DFT results

formula  system  theory  remark  isotropic ²⁹Si hyperfine parameter A_iso [MHz]  A_dip(²⁹Si) (A∥ = A_iso + 2A_dip) [MHz]
silicon (Si)  Ni on a lattice site, charge -2, spin 1, about C3v symmetry, nucleus: Si with 4 Si at 2.34 to 2.36 Å, 3.95 Å from the atom with the most spin, mean of 3 alike  HSE  the isotropic part lacks core polarization  5.43  0.23
4H-silicon carbide  vacancy-O pair (V_{C}–O_{C}), 4H polytype, charge -1, spin 1/2, on the hexagonal site of C and the quasi-cubic site of C, about Cs symmetry, nucleus: Si with 3 C at 1.90 to 1.97 Å and 1 Si at 2.42 Å, 2.42 Å from the atom with the most spin, mean of 2 alike  DD-PBE0 on HSE06 geometries  the isotropic part lacks core polarization  -87.3  -9.57